{"compound": "non-crystalline InGaZnO4 formed by cooling at 3 kelvin per picosecond", "system": "O atom (bonded to 2 In, 1 Ga and 1 Zn at 1.89 to 2.24 Å), defect-free, quenched sample 8", "method": "r2SCAN with semicore states", "remark": "such values missed their lab check; a learned potential made the glass", "C_Q (e²qQ/h) of ¹⁷O [MHz]": -1.96}
{"compound": "reaction Ni(Cp)* + H* → Ni* + CpH* on Ni/Si-terminated NiSi(111)", "method": "RPBE//rev-vdW-DF2", "remark": "this method puts whole depositions too far uphill", "ΔrE for separately adsorbed species [eV]": 0.30}
{"compound": "GaAl7N8", "space_group": "Cm", "system": "substitutional Cl on the N site (Cl_N), an ordered alloy, on the 4b site with 3 Al + 1 Ga neighbours at a mean 1.90 Å", "method": "DD-RSH-CAM", "zero-phonon transition energy for hole capture by the q = +1 defect [eV]": 4.92, "structural relaxation energy after a defect of charge +1 captures a hole [eV]": 1.22, "mean energy of the phonons coupled to hole capture by a centre of charge +1 [meV]": 74, "Huang–Rhys factor (lower bound) for hole capture in the +1 charge state": 16.5, "ΔEb (classical, nonradiative hole capture, q = +1) [eV]": 2.80, "free-to-bound emission peak (radiative hole capture, initial q = +1) [eV]": 3.70}
{"compound": "gaseous Ru(iPrCp)2⁺", "system": "doublet, cation of: bis(isopropylcyclopentadienyl)ruthenium", "method": "ωB97X-D3(BJ)", "Hirshfeld partial charge on ruthenium [e]": 0.49, "Hirshfeld charge on each isopropylcyclopentadienyl ligand [e]": 0.25, "Hirshfeld spin on Ru": 0.92, "Hirshfeld spin population on each isopropylcyclopentadienyl ligand": 0.04}
{"compound": "a-InGaZnO (In:Ga:Zn = 2:1:2)", "system": "In atom (bonded to 5 O; 3.00 Å from the defect) at interstitial H (charge -1; as H on metal; nearest metals In at 1.8 Å, Zn at 1.8 Å, In at 3.0 Å, Zn at 3.1 Å and Zn at 3.2 Å)", "method": "HSE06 on r2SCAN geometries", "remark": "such values missed their lab check, which had only other elements; a learned potential made the glass; usually not the lowest form at this charge", "nuclear quadrupole interaction constant C_Q(¹¹⁵In) [MHz]": -194}
{"compound": "Nb on W's site beside N on Se's site in free-standing monolayer 2H-WSe2", "method": "r2SCAN+rVV10+SOC", "remark": "such values missed their lab check", "acceptor level (0/-) above Ev [eV]": 0.46, "acceptor level (0/-) below Ec [eV]": 0.95, "ε(0/-1) vs. vacuum [eV]": -4.62, "double acceptor level (-/2-) above Ev [eV]": 1.42, "double acceptor level (-/2-) below Ec [eV]": -0.01, "ε(-1/-2) vs. vacuum [eV]": -3.66}
{"compound": "first transition state in the aqueous cleavage of the Ga-Sb bond of GaCl2(H2O)-SbH2 (a cluster model of GaSb) by acid hydrolysis with H3O⁺", "system": "3 further explicit waters, etchant at 1 mol/L, hydrolysis; at this point: 2 H transfers", "method": "B3LYP-D4/C-PCM", "Ga–Sb_LG distance (LG: leaving group) [Å]": 2.620, "magnitude of the imaginary wavenumber [1/cm]": 599}
{"compound": "wurtzite ZnO doped with Mg (25% of all cation sites), with the dopants filling adjacent c-planes in sequence", "system": "stress-free, Zn36Mg12O48 cell, single domain", "method": "r2SCAN+rVV10", "remark": "not checked against measurements", "e33 [C m⁻²]": 1.43, "e31 [C m⁻²]": -0.64, "e15 [C m⁻²]": -0.50, "e31,f [C m⁻²]": -1.42}
{"compound": "vacant oxygen site near the boundary between the Al2O3 overlayer and arsenic-terminated In0.5Ga0.5As(001)", "system": "2.8 Å into the amorphous Al2O3 from interface 1, the upper As-terminated (001) face of In0.5Ga0.5As against Al2O3, at a site bonded to 3 Al, Fermi level at the VBM of In0.5Ga0.5As, against O2 molecules", "method": "HISS", "remark": "one site in one model; not checked against measurements", "ΔHf (q = 0) [eV]": 6.71}
{"compound": "bare Si(100), with buckled dimers (p(2×2)) versus amorphous SiO2 with 4.1 OH per nm²", "system": "initial uptake of SnCl4 with no inhibitor, precursor at 10 Pa", "method": "transition-state theory on rev-vdW-DF2//r2SCAN+rVV10 (no better than guessing on published processes)", "remark": "this method missed its lab check on sticking probabilities; first steps on ideal surfaces, not a film's selectivity; one patch of a glass that a learned potential made; the slab has a lower form; this approach missed its lab check on selectivity; uptake on SiO2 may be too low; uptake on bare Si may be too high", "log10[r_uptake(bare Si)/r_uptake(SiO2)] at 250 °C": 5.5, "log10[r_uptake(bare Si)/r_uptake(SiO2)] at 400 °C": 5.2, "log10[r_uptake(bare Si)/r_uptake(SiO2)] at 550 °C": 5.0}
{"compound": "reaction Al(N(CH3)2)2(MeCp)* → Al(N(CH3)2)(MeCp)* + N(CH3)2* on Al/Sc-terminated Al3Sc(111)", "method": "harmonic transition-state theory on rev-vdW-DF2", "remark": "this method missed its lab check on barriers", "log10 of the forward rate constant in s⁻¹ at 200 °C": 7.7, "log10 of the forward rate constant in s⁻¹ at 300 °C": 8.7, "log10 of the forward rate constant in s⁻¹ at 400 °C": 9.4, "log10 kb (s⁻¹ per site, unit coverages) at 300 °C": 5.9, "base-10 logarithm of the reactive sticking coefficient at 300 °C": 0.0}
{"compound": "wurtzite-structure AlN with 4.17% of its cation sites occupied by B", "system": "(0001) film at -2% biaxial strain, one quasi-random Al46B2N48 cell, single domain", "method": "DFT (LDA)", "remark": "not checked against measurements", "C11 [GPa]": 443, "C12 [GPa]": 177, "C13 [GPa]": 118, "C33 [GPa]": 440, "C44 [GPa]": 110}
{"compound": "a-InGaZnO (In:Ga:Zn = 2:2:1)", "system": "O atom (of a hydroxyl; neighbours Ga at 1.83 Å (which has 4 O), In at 2.18 Å (5 O); H at 0.986 Å; 0.99 Å from the defect) at interstitial H (charge +1; as a hydroxyl; nearest metals Ga at 2.3 Å, Ga at 2.5 Å, Zn at 2.6 Å, In at 2.7 Å and Zn at 3.2 Å)", "method": "HSE06 on r2SCAN geometries", "remark": "such values missed their lab check; a learned potential made the glass", "C_Q (e²qQ/h) of ¹⁷O [MHz]": 6.23, "η (EFG)": 0.74}
{"compound": "the gas-phase silylation BCl3 + SiHCl3 → BCl2SiCl3 + HCl", "method": "transition-state theory with Eckart tunneling on r2SCAN-D4//ωB97X-D3(BJ)", "remark": "not checked against measurements", "log10 k at 100 °C (high-pressure limit, k in cm³ molecule⁻¹ s⁻¹)": -38.2, "log10 k at 200 °C (high-pressure limit, k in cm³ molecule⁻¹ s⁻¹)": -33.2, "log10 k at 300 °C (high-pressure limit, k in cm³ molecule⁻¹ s⁻¹)": -29.9, "log10 k at 400 °C (high-pressure limit, k in cm³ molecule⁻¹ s⁻¹)": -27.5}
{"compound": "SiH2N(CH3)2* ⟶ N(CH3)2* + SiH2* dissociation on the mixed Ru/Si-terminated (110) facet of RuSi (CsCl type)", "method": "optB88-vdW//rev-vdW-DF2", "remark": "not checked against measurements", "ΔrE for separately adsorbed species [eV]": 0.95}
{"compound": "2×1 reconstruction of Si(100) with one OH and one H coadsorbed on each dimer and OH at the same end of every dimer in a row", "system": "(dimethylamino)trimethylsilane adsorbed, 1.18 nm² cell", "method": "transition-state theory on HSE06-D3(BJ)//r2SCAN+rVV10", "remark": "not checked against measurements", "Ea(molecular desorption, 250 °C) in the Arrhenius rate law [eV]": 0.76, "log10 of the rate coefficient for molecular desorption in s⁻¹ at 150 °C": 8.9, "log10 of the rate coefficient for molecular desorption in s⁻¹ at 250 °C": 10.6, "log10 of the rate coefficient for molecular desorption in s⁻¹ at 350 °C": 11.8, "log10 of the rate coefficient for molecular desorption in s⁻¹ at 450 °C": 12.6}
{"compound": "helium–yttrium neutral-atom pair in isolation", "system": "lowest electronic state found, relative to the separate atoms", "method": "scalar-relativistic Hartree-Fock", "remark": "not checked against measurements", "interatomic potential energy U(r) at r = 2.2 Å [eV]": 0.550, "interatomic potential energy U(r) at r = 2.4 Å [eV]": 0.412, "interatomic potential energy U(r) at r = 2.6 Å [eV]": 0.316, "interatomic potential energy U(r) at r = 2.8 Å [eV]": 0.241, "interatomic potential energy U(r) at r = 3 Å [eV]": 0.179, "interatomic potential energy U(r) at r = 3.25 Å [eV]": 0.120}
{"compound": "copper dialuminide", "space_group": "I4/mcm", "system": "stoichiometric crystal", "method": "RPBE + transition-state theory with r2SCAN vibrations", "remark": "the same calculation in r2SCAN missed its lab check on diffusion in compounds; a lower path may exist", "activation energy for net-transport (non-tracer) diffusion of whole formula units in the basal plane at 300 °C [eV]": 1.92, "base-10 logarithm of the in-plane (basal) formula-unit diffusion coefficient for net, non-tracer transport, in cm²/s, at 100 °C": -25.8, "base-10 logarithm of the in-plane (basal) formula-unit diffusion coefficient for net, non-tracer transport, in cm²/s, at 300 °C": -16.7, "base-10 logarithm of the in-plane (basal) formula-unit diffusion coefficient for net, non-tracer transport, in cm²/s, at 400 °C": -14.2}
{"compound": "Ga-doped Ge (Fd-3m, 8.1×10²⁰ cm⁻³, 1.85 at.% substitutional Ga)", "system": "periodic array of neutral dopants, at the undoped r2SCAN lattice, no spin-orbit coupling, conduction band edge taken at L", "method": "DFT-r2SCAN", "remark": "not checked against measurements", "zone-folding-corrected Fermi velocity ratio vF(doped)/vF(undoped band)": 1, "spectral weight of the unfolded band at the Fermi surface [%]": 96, "projection of the band onto Ga atoms at the Fermi surface [%]": 3.6, "fraction of the band on the replaced host atom prior to doping, at the Fermi surface [%]": 1.9}
{"compound": "Br-loss channel forming CHCl⁻ in DEA to gaseous CHClBr", "method": "ωB97M-V//ωB97X-D3(BJ)", "remark": "not checked against measurements", "Eth (thermochemical, 0 K) [eV]": 1.69}
{"compound": "reaction [SiO(C6H4O2)(OH)2]²⁻ + C6H6O2 ⇌ [Si(C6H4O2)2(OH)2]²⁻ + H2O in aqueous solution", "system": "ligand, in any protonation state: catecholate", "method": "PBE0-D3(BJ)/SMD//B3LYP-D4 with no outer waters", "remark": "not checked against measurements, and ωB97M-V/SMD's mean absolute error on binding constants is 8.1 log units", "log K value for the reaction at 25 °C": 10.2}
{"compound": "NO⁺ + Fe dissociation channel of gaseous Fe(NO)⁺", "method": "ωB97M-V//ωB97X-D3(BJ)", "remark": "not checked against measurements; spin-contaminated", "dissociation energy (T = 0 K) [eV]": 3.07}
{"compound": "wurtzite-structure GaN with 33.3% of its cation sites occupied by In", "system": "(0001) film at -2% biaxial strain, one quasi-random Ga32In16N48 cell, single domain", "method": "r2SCAN+rVV10", "clamped-ion e33 [C m⁻²]": -0.91, "internal-strain term of e33 [C m⁻²]": 1.64, "C33 (clamped-ion) [GPa]": 438}
{"compound": "substitutional F on the O site in amorphous In-Zn-O (In:Zn = 2:1)", "system": "charge +1, as a fluoride ion, with F bonded to Zn at 2.10 Å, In at 2.17 Å, In at 2.17 Å", "method": "DFT-r2SCAN", "remark": "a learned potential made the glass", "highest defect-mode frequency in the harmonic, fixed-host approximation [1/cm]": 389, "q_Bader of that F [e]": -0.80}
{"compound": "hydroxylated monoclinic ZrO2(-111), with 4.5 bridging OH per nm²", "system": "reaction O-H* + MoOCl4 → O-MoOCl3* + HCl, 1.33 nm² cell", "method": "rev-vdW-DF2//r2SCAN+rVV10", "remark": "r2SCAN+rVV10 missed its lab check on barriers; a lower path may exist; includes a rearrangement of the surface", "energy barrier with respect to the adsorbed state [eV]": 0.42}
{"compound": "a free-standing (11-20) film of 10 cation layers cut from wurtzite (P63mc) AlN", "system": "with 3 HF taken up on each face per 27 Å² cell", "method": "r2SCAN+rVV10", "remark": "not checked against measurements", "mean cation–anion bond length in cation layer 1 (numbered from the surface, average of the two faces) [Å]": 1.829, "mean cation–anion bond length in cation layer 2 (numbered from the surface, average of the two faces) [Å]": 1.854, "mean cation–anion bond length in cation layer 3 (numbered from the surface, average of the two faces) [Å]": 1.894, "mean cation–anion bond length in cation layer 4 (numbered from the surface, average of the two faces) [Å]": 1.886, "mean cation–anion bond length in cation layer 5 (numbered from the surface, average of the two faces) [Å]": 1.889}
{"compound": "clean Mo(110) surface", "system": "reaction MoOCl4 → MoOCl3* + Cl* at a full inhibitor layer of butylphosphonic acid (bound by BuPO3H2 → PC4H10O3* + ½ H2; 5.9 per nm²), 1.54 nm² cell, gas at 10 Pa", "method": "transition-state theory on rev-vdW-DF2//r2SCAN+rVV10", "remark": "not checked against measurements; each molecule is taken to wait as the bound ion; from a constrained structure, not a true saddle; the adsorbed precursor is ionized, so this holds only at about one per cell; with estimated vibrations", "log10 k_fwd (k_fwd in s⁻¹, adsorbed reactant) at 400 °C": -42.3}
{"compound": "clean Ir(111)", "system": "reaction NMe2* + H* → HNMe2 (ligand's removal by adsorbed hydrogen; following HNMe2 → NMe2* + H*), 1.02 nm² cell", "method": "rev-vdW-DF2//r2SCAN+rVV10", "remark": "not checked against measurements", "energy of reaction to the separated products [eV]": 0.94, "reaction energy to the adsorbed products, before desorption [eV]": -0.52, "desorption energy of the volatile product [eV]": 1.46}
{"compound": "tetragonal (P42/nmc) Hf0.5Zr0.5O2:Mg with Mg at a cation-site fraction of 3.12% and compensating V_O at an O-site fraction of 1.56%", "system": "clamped to the polar phase's (111) plane at +3% biaxial strain, in its own lowest orientation, one quasi-random Zr16Hf15MgO63 cell", "method": "DFT-r2SCAN", "remark": "the same calculation in r2SCAN+rVV10 missed its lab check; the tetragonal cell is distorted, and is tetragonal only on average", "ΔE vs. polar Pca21 film [meV per formula unit]": -4.0}
{"compound": "product complex for the gas-phase ligand-exchange reaction RhCl(CO)2 + Zn(C2H5)2 → Rh(C2H5)(CO)2 + Zn(C2H5)Cl", "system": "singlet", "method": "ωB97M-V//ωB97X-D3(BJ)", "remark": "not checked against measurements", "ΔH_298 with respect to the isolated reactants [kJ mol⁻¹]": -161.2}
{"compound": "amorphous In-Ga-Zn oxide (In:Ga:Zn = 1:3:6)", "system": "Zn atom (bonded to 4 O; 2.40 Å from the defect) at interstitial H (charge +1; as a hydroxyl; nearest metals Zn at 2.4 Å, Zn at 2.5 Å, Zn at 2.6 Å, Zn at 2.8 Å and Zn at 2.9 Å)", "method": "DFT-r2SCAN", "remark": "such values missed their lab check; a learned potential made the glass; includes a lasting rearrangement of the glass", "C_Q (e²qQ/h) of ⁶⁷Zn [MHz]": 12.9, "η (EFG)": 0.29}
{"compound": "dissociation of adsorbed MoOCl into adsorbed MoCl and O on Mo/N-terminated β-Mo2N(001)", "method": "RPBE//rev-vdW-DF2", "Ea from the adsorbed reactant [eV]": 1.76}